DFT results

Cu2TlAlSe2S2 (P1, No. 1) by DFT (r2SCAN) → density 5.515 g/cm^3, mean distance to the closest neighbouring atom 2.355 Å, a 5.588 Å, lattice parameter b 5.596 Å, c-axis lattice parameter 6.822 Å, avg. distance from Se to its 4 NNs 2.495 Å
ZrCo2BSi (I4mm) by DFT (r2SCAN) → density 7.040 g/cm^3, mean distance to the closest neighbouring atom 2.231 Å, a 3.603 Å, c-axis lattice parameter 9.011 Å, mean distance between the zirconium site and the 16 closest atoms 2.829 Å
Ti4MoCu3 (P4/mmm, No. 123) by DFT-PBEsol → density 6.897 g/cm^3, mean distance to the closest neighbouring atom 2.648 Å, a 3.113 Å, c-axis lattice parameter 11.88 Å, mean distance between the copper site and the 8 closest atoms 2.657 Å
BAl3N2P2 (P3m1, No. 156) by DFT (r2SCAN) → density 2.647 g/cm^3, mean distance to the closest neighbouring atom 1.925 Å, a 3.501 Å, c-axis lattice parameter 10.74 Å, mean distance between the boron site and the 4 closest atoms 1.899 Å
Ag3Sn (Pmm2) by DFT (r2SCAN) → density 9.611 g/cm^3, mean distance to the closest neighbouring atom 2.922 Å, a 3.038 Å, lattice parameter b 4.744 Å, c-axis lattice parameter 5.302 Å, mean distance between the tin site and the 12 closest atoms 3.013 Å [measured: Ag3Sn (Cu3Ti type (oP8), Pmmn): density 9.93 g/cm³]
La2AuCu (P4/mmm, No. 123) by DFT (r2SCAN) → density 8.743 g/cm^3, mean distance to the closest neighbouring atom 3.195 Å, a 3.716 Å, c-axis lattice parameter 7.406 Å, mean distance between the gold site and the 14 closest atoms 3.449 Å
Ba2CaSiO5 (P-42m, No. 111) by DFT (r2SCAN) → density 4.666 g/cm^3, mean distance to the closest neighbouring atom 2.065 Å, a 5.431 Å, c-axis lattice parameter 5.101 Å, avg. distance from Ba to its 6 NNs 2.660 Å, avg. distance from Ca to its 6 NNs 2.550 Å
ordered In0.25Al0.75P0.5As0.5 (Cmm2, No. 35) by DFT (r2SCAN) → density 3.696 g/cm^3, mean distance to the closest neighbouring atom 2.429 Å, a 8.017 Å, lattice parameter b 8.041 Å, c-axis lattice parameter 5.680 Å, mean distance between the arsenic site and the 4 closest atoms 2.487 Å